formula & functional & remark & relative total energy (P63/mmc phase taken as zero) [meV atom⁻¹] \\
\hline
rock-salt BN & PET-OMAD-S (machine-learned potential) & doubtful: it includes the strain energy of another functional's geometry & 1646 \\